Q: What does r2SCAN meta-GGA give for SrH$_{2}$PbO$_{2}$Br$_{2}$(0 1 0) [Cm] (film 8.1 angstroms in thickness)?
A: The ionization potential (IP) is 5.89 eV.

Task: estimate the PBE0@PBE result for anti-CdCl2-type Cs$_{2}$O(11$\bar{2}$0) (film 8.3 angstroms in thickness).
Answer: ionization potential (IP) 3.57 eV